DFT results

Within optB88-vdW//r2SCAN+rVV10, bis(tert-butylimido)bis(dimethylamido)molybdenum adsorbed on a full inhibitor layer of acetic acid (bound by AcOH → C2H3O2* + ½ H2; 5.6 per nm²), less one molecule per cell, on bare TiN(100) (1.78 nm² cell) (remark: not checked against measurements) is found to have a molecular adsorption energy (negative if bound) of -1.39 eV.
Within a collision-limit estimate on PBE0-D3(BJ), the gas-phase reaction TaF4(NH2) → TaF3(NH2) + F (remark: not checked against measurements) is found to have a log10 of an upper bound on the high-pressure rate constant in s⁻¹ (200 °C) of -46.6, a log10 of an upper bound on the high-pressure rate constant in s⁻¹ (300 °C) of -35.3 and a log10 of an upper bound on the high-pressure rate constant in s⁻¹ (400 °C) of -27.4.
An O atom (bonded to 2 In and 1 Zn at 1.93 to 2.16 Å) in amorphous In-Ga-Zn oxide (In:Ga:Zn = 1:1:4) (defect-free, quenched sample 1) was studied in r2SCAN with semicore states (remark: such values missed their lab check; a learned potential made the glass), where its quadrupole coupling C_Q of ¹⁷O equals 2.96 MHz.
the decomposition of surface-bound CH2CCH2 to surface-bound CH2CCH and hydrogen adatom on Ru(0001) was studied in harmonic transition-state theory on optB88-vdW//rev-vdW-DF2 (remark: the same calculation in rev-vdW-DF2 missed its lab check on barriers), where its log10 of the forward rate constant in s⁻¹ (200 °C) equals 9.1, its log10 of the forward rate constant in s⁻¹ (300 °C) equals 9.8, its log10 of the forward rate constant in s⁻¹ (400 °C) equals 10.3, its log10 of the backward rate constant in s⁻¹ (300 °C, per site at unit coverages) equals 5.5 and its log10 of the reaction probability per collision from the gas (300 °C) equals 0.0.
amorphous TaN with one Ta atom replaced by Ge (mean value over the sites sampled) was studied in RPBE on r2SCAN geometries (remark: not checked against measurements; a learned potential made the glass; the glass settled further at some sites), where its substitution energy (against bulk Ge and bulk Ta) equals 2.58 eV.
the Si + Ru system (two neutral atoms in free space) (lowest-energy electronic solution found, vs. two non-interacting atoms) was studied in scalar-relativistic LDA (remark: not checked against measurements), where its interaction energy (1.8 Å apart) equals -4.443 eV and its interaction energy (2 Å apart) equals -5.563 eV.
W in place of one Mo atom 0.1 Å below the Mo/Si-terminated tetragonal MoSi2(110) surface was studied in r2SCAN+rVV10 on rescaled rev-vdW-DF2 geometries (remark: the same calculation in rev-vdW-DF2 missed its lab check on pure metals), where its substitution energy (W taken from solid W, Mo returned to solid Mo) equals 0.67 eV and its segregation energy (from the like site 4.6 Å deep, negative if this site is favored) equals 0.21 eV.
Within rev-vdW-DF2//r2SCAN+rVV10, the etch step HCl(g) → Cl (held as an anion, near the surface but with no covalent bond to it) + H (on 1 O) (HCl splitting its H-Cl bond, starting over Ga and O) on amorphous InGaZnO4 slab with an areal density of 6.9 OH per nm² (surface area of 1.16 nm² per cell) (remark: not checked against measurements; one patch of a glass that a learned potential made; other bonds change too; the surface is metastable, as it has a lower form) is found to have an energy of the same dissociation (from the separated reactants to its lowest product found, which may be bonded otherwise than in the equation) of -1.78 eV.
Within HSE06 on r2SCAN geometries, an In atom (bonded to 6 O; 3.96 Å from the defect) at an O vacancy holding one H (charge +1; as H on metal; the missing O was bonded to 3 In and 1 Zn; nearest metals Zn at 1.8 Å, In at 2.2 Å, In at 2.3 Å, In at 2.5 Å and In at 3.6 Å) in In-Ga-Zn oxide (amorphous, 5:1:3 metal atomic ratio) (remark: such values missed their lab check, which had only other elements; a learned potential made the glass) is found to have a quadrupole coupling C_Q of ¹¹⁵In of 195 MHz.
Within DFT-HSE06, an As dangling bond with one As, one Ga and one In back-bond near the Al2O3/As-terminated In0.5Ga0.5As(001) interface (site in In0.5Ga0.5As, distance to interface 2 = 1.3 Å, lower (001) face with As termination, next to Al2O3) (remark: one site in one model; one charge is only metastable; the defect moves or rebonds away from this site; this method failed its lab check on Si and SiC) is found to have a transition level above valence band of In0.5Ga0.5As (+1/-1) of -0.08 eV, a transition level below conduction band of In0.5Ga0.5As (+1/-1) of 0.60 eV, a transition level above valence band of amorphous Al2O3 (+1/-1) of 3.50 eV and a transition level below conduction band of amorphous Al2O3 (+1/-1) of 1.94 eV.
A Hf atom (bonded to 7 O at 2.05 to 2.44 Å; 2.5 Å into the amorphous HfO2 from the interface) in a stack of HfO2 on (001) germanium was studied in DFT-HSE06 (remark: one small model of the interface), where its intrinsic-atomic-orbital (IAO) charge of Hf (ground state) equals 1.58 e.
Sn on La's site in hexagonal La2O3 (P-3m1) (in its lowest form at each charge) was studied in DD-r2SCAN (remark: not checked against measurements), where its relaxation volume (charge -1, Fermi level at the valence band top) equals 1.5 Å³, its relaxation volume (charge -1, Fermi level at the conduction band bottom) equals 1.0 Å³, its slope of the formation energy with tensile biaxial strain in the (001) plane (charge -1, Fermi level at the valence band top) equals -38 meV/% and its slope of the formation energy with tensile strain under uniaxial stress along [100] (charge -1, Fermi level at the valence band top) equals -7 meV/%.